Simulation summary

According to DFT (r2SCAN), Ti₉PbSi₂C₆ (P6₃/mmc) has a shear strain γ at the maximum of the stress–strain curve of 6 % and an ideal shear strength on the (001) plane along the a axis of 6.8 GPa.